Calculated properties

Crystal; Symmetry; System; Functional; Remark; Result
Ag4Cu; Cmcm; (100) face, 4.0 Å thick; r²SCAN; -; surface energy γ 1.1 J/m²
Ti2NbMo5; I4/mmm; neutral Mo-site vacancy (V(Mo)) (next to 2 Mo, 2 Nb and 4 Ti), 32-atom host supercell; r²SCAN+D3(BJ)-ATM; -; electronic DOS in a window of about ±0.4 eV centered on the Fermi energy 0.988 states/eV per atom
BaMg2Au; Cmcm; (001) face, 8.4 Å thick; PBEsol; -; electronic DOS in a window of about ±0.2 eV centered on the Fermi energy 0.577 states/eV per atom
Y6BiSe5; C2/m; neutral Se-site vacancy (V(Se)) (site 1 of 3), 36-atom host supercell; PBEsol; -; electronic DOS in a window of about ±0.4 eV centered on the Fermi energy 0.487 states/eV per atom
TiP2O6F2; P-3; -; HSEsol; doubtful; average electron effective mass 1.79 m₀
Sc2GeSe4; I4_1/amd; Bi substituting for Ge (Bi(Ge)), 1/4 substitution; MS-PBEl; doubtful: it includes the strain energy of another functional's geometry; energy of substitution 0.8 eV
SrNi2Ge; R-3m; -; r²SCAN; -; ΔHf -0.4 eV atom⁻¹
BaLaPd2As2; P-3m1; neutral O interstitial, 24-atom cell; BLYP; -; electronic DOS in a window of about ±0.4 eV centered on the Fermi energy 0.322 states/eV per atom
CoSb2O3Br2; P-1; -; rVV10; not the ground state; magnetization M 0.4 μB/atom
Y2TaPt4Ge3; C222; In substituting for Ge (In(Ge)) (5-fold site), 1/9 substitution; HSE06; -; energy of substitution 1.1 eV
Al2AsBi; I-42d; (110) face, 4.3 Å thick; HSE12+SOC; -; CBM depth below vacuum 3.3 eV
KRhTe2; P-3m1; -; PET-OMAD-S (machine-learned potential); -; frequency of the lowest Γ-point optical mode (negative values denote imaginary frequencies) 89.52 cm⁻¹
Cs2MnCl6; Fm-3m; -; WC; -; maximum atom-resolved spin moment 2.925 μ_B
orthorhombic BeSiN2; -; Ag substituting for Si (Ag(Si)), 1/8 substitution; PBEsol; doubtful: the cell isn't fully relaxed; energy of substitution 9.8 eV
L10 TiAl; -; As substituting for Al (As(Al)), 4.17% As-doped; PBEsol; -; electronic DOS in a window of about ±0.4 eV centered on the Fermi energy 0.862 states/eV per atom
HfSnPt2Se8; P2/m; Rh substituting for Pt (Rh(Pt)) (site 2 of 2), 1/4 substitution; PET-OMat-S (machine-learned potential); doubtful: it includes the strain energy of another functional's geometry; energy of substitution 0.0 eV